First-principles data

At the TASK level, N substituting for O near the a-Al2O3/a-In3GaZn2O8 interface (distance to interface 1 = 5.3 Å, in a-Al2O3, Al coordination number 4) (remark: one site in one model; shallow levels aren't counted) shows an equilibrium trap charge state with EF at Ev of a-In3GaZn2O8 of 1 e and a stable charge state at the CBM of amorphous In3GaZn2O8 of -1 e.